Computed values

Formula	Space group	System	Functional	Remark	Result
Co4N	Pm-3m	(100) surface, ending in Co2N over 2 Co	r²SCAN	-	work function 4.33 eV
tetragonal TbSF	P4/nmm, #129	H in an interstitial position, at the chemical potential limit most favorable to the defect	r2SCAN with HSE06 band edges	-	formation energy with Fermi level at valence band top (charge +1) 0.25 eV; formation energy with Fermi level at valence band top (charge 0) 2.40 eV; formation energy with Fermi level at valence band top (charge -1) 4.95 eV
wurtzite aluminum nitride	P63mc, #186	S–Si complex (S_N–Si_Al)	HSE06	shallow levels aren't counted	highest stable charge 2 e; lowest stable charge 0 e
rhombohedral Bi2Se2S	R3m, #160	-	r2SCAN+rVV10	-	exfoliation energy 18.2 meV/Å²; exfoliation energy 53 meV/atom; layer step in vacuum level 0.35 eV